r2SCAN+rVV10 run on hexagonal AgNbMo2Te6 [P6_3/mcm] finished: D_calc = 7.47 g cm⁻³, formation energy with respect to competing phases = 66 meV per atom, cohesive energy = 3.98 eV atom⁻¹
DFT (r2SCAN) run on Sr4Re6O19 [Pn-3] finished: D_calc = 7.47 g cm⁻³, formation energy with respect to competing phases = 51 meV per atom, cohesive energy = 5.85 eV atom⁻¹, N(EF) = 0.26 per eV per atom
DFT (r2SCAN) run on orthorhombic BeGa4S7 [Imm2] finished: D_calc = 3.47 g cm⁻³, formation energy with respect to competing phases = 30 meV per atom, cohesive energy = 3.85 eV atom⁻¹
hybrid DFT (HSE06) run on monoclinic Tl2Pd3Se4 [P2_1/c] finished: D_calc = 8.30 g cm⁻³, formation energy with respect to competing phases = 122 meV per atom
r2SCAN+rVV10 run on rhombohedral NaInSe2 [R-3m] finished: D_calc = 5.19 g cm⁻³, cohesive energy = 3.31 eV atom⁻¹
DFT (r2SCAN) run on tetragonal AgMg2AlS4 [I-42m] finished: D_calc = 2.96 g cm⁻³, formation energy with respect to competing phases = 7 meV per atom, cohesive energy = 3.99 eV atom⁻¹
r2SCAN+rVV10 run on cubic Ga5Se8 [F-43m] finished: D_calc = 5.61 g cm⁻³, formation energy with respect to competing phases = 176 meV per atom, cohesive energy = 3.32 eV atom⁻¹, N(EF) = 0.70 per eV per atom
DFT-PBEsol run on hexagonal MoZn2 [P6_3/mmc] finished: D_calc = 9.32 g cm⁻³, N(EF) = 0.47 per eV per atom
DFT (r2SCAN) run on rhombohedral ZnSnF6 [R-3] finished: D_calc = 4.66 g cm⁻³, formation energy with respect to competing phases = -78 meV per atom, cohesive energy = 3.94 eV atom⁻¹
rev-vdW-DF2 run on cubic Cs2InSbCl6 [Fm-3m] finished: D_calc = 3.44 g cm⁻³
DFT (r2SCAN) run on tetragonal La3Ag [P4/mmm] finished: D_calc = 6.75 g cm⁻³, formation energy with respect to competing phases = 20 meV per atom, cohesive energy = 3.78 eV atom⁻¹, N(EF) = 1.34 per eV per atom
DFT (r2SCAN) run on Be2TeSe [I-42d] finished: D_calc = 4.71 g cm⁻³, formation energy with respect to competing phases = 28 meV per atom, cohesive energy = 3.77 eV atom⁻¹
DFT (r2SCAN) run on tetragonal AuO [P4_2/mmc] finished: D_calc = 11.71 g cm⁻³, formation energy with respect to competing phases = 173 meV per atom, cohesive energy = 3.08 eV atom⁻¹, N(EF) = 0.34 per eV per atom
DFT (r2SCAN) run on orthorhombic Be2SnGeP4 [Pmn2_1] finished: D_calc = 3.70 g cm⁻³, formation energy with respect to competing phases = 19 meV per atom, cohesive energy = 3.84 eV atom⁻¹
r2SCAN+rVV10 run on cubic CsSn2Cl6 [Fm-3m] finished: D_calc = 3.20 g cm⁻³, formation energy with respect to competing phases = 114 meV per atom, cohesive energy = 3.17 eV atom⁻¹, N(EF) = 0.15 per eV per atom
r2SCAN+rVV10 run on rhombohedral BaSrTi2O6 [R3m] finished: D_calc = 5.61 g cm⁻³, formation energy with respect to competing phases = 9 meV per atom, cohesive energy = 6.61 eV atom⁻¹